hybrid DFT (HSE06) predicts that a (100) film of NbPt3 (about 9 Å thick, with Au for the outermost Pt) has a calculated band gap of 0.00 eV.